Compound	Space group	Case	Theory	Surface energy [J/m2]
CrScS3(0001) slab	R-3, rhombohedral	Sc-terminated, with 3 S beneath	r²SCAN	0.32
SnNi2Ho6(011) slab	Immm, orthorhombic	terminated by half a plane of Sn, with Ho beneath	r²SCAN	1.18
CdI2-type vanadium(II) chloride(0001) slab	-	Cl-terminated, with V beneath	r2SCAN+U+rVV10	0.12
C7H7KO6S(010) slab	P-1, triclinic	H-terminated, with O beneath	r2SCAN+rVV10	0.18
strontium hexaaluminate (SrAl12O19)	-	(10-12) surface, terminated by half a plane of Al, with AlO beneath	r²SCAN	2.44
KSn2Cl5	I4/mcm	(102) surface, ending in Sn over Cl	r2SCAN+rVV10	0.20
Pd3B(10-11) slab	P6_322, hexagonal	terminated by half a plane of Pd, with Pd and Pd beneath	r²SCAN	1.60
TlYTe2	R-3m	(01-12) surface, ending in Te over TlY	r2SCAN+rVV10	0.61
MgH6S4O16(010) slab	P2_1/c, monoclinic	terminated by 2 H (out of H2O), with O (out of H2O) and O beneath	r2SCAN+rVV10	0.29
ThCr2Si2-type Co2SrP2(101) slab	-	P-terminated, with Co beneath	r²SCAN	1.25
RbO3	P21/c	(010) surface, ending in O over O and Rb2O2	r²SCAN	0.18
Y4GeS3(100) slab	I4/mmm, tetragonal	Y4GeS3-terminated, with Y4GeS3 beneath	r²SCAN	0.72
MoLa2O5(211) slab	I4/m, tetragonal	terminated by 4 O, with MoO beneath	r2SCAN+U	0.73
PdMgSi(100) slab	P2_1/c, monoclinic	MgSi-terminated, with Pd beneath	r²SCAN	1.13
Zn2Si2AsP3	C2	(100) surface, ending in half a plane of P over ZnSi	r²SCAN	1.25
C4H14Br4N2Pb	P-1	(-111) surface, ending in Br over HBr	r2SCAN+rVV10	0.26
PdSrAs(10-10) slab	P6_3/mmc, hexagonal	terminated by As (out of PdAs), with Pd (out of PdAs) and 2 Sr beneath	r²SCAN	1.15
Ba3Ga4O9	P-1	(001) surface, ending in Ga over 3 O, Ba and BaGaO	r²SCAN	0.81
ZrAsO4F(010) slab	C2/m, monoclinic	O-terminated, with ZrAsO2F beneath	r²SCAN	0.53
La2SrO4(110) slab	Fd-3m, cubic	terminated by half a plane of La, with O beneath	r²SCAN	1.09
SnHgAg2Te4(001) slab	I-42m, tetragonal	terminated by half a plane of Ag, with 2 Te beneath	r2SCAN+rVV10	0.31
BaCo(SeO3)2	Pnma	(101) surface, ending in Co over O, 2 O and Se	r2SCAN+U	0.43
YMnAlO5	Pbam	(010) surface, ending in half a plane of Y over half a plane of O, half a plane of O, half a plane of Y and Al	r2SCAN+U	1.60
SrZnNiP2O8(010) slab	P-1, triclinic	Zn-terminated, with O, O, O, P and O beneath	r2SCAN+U	0.83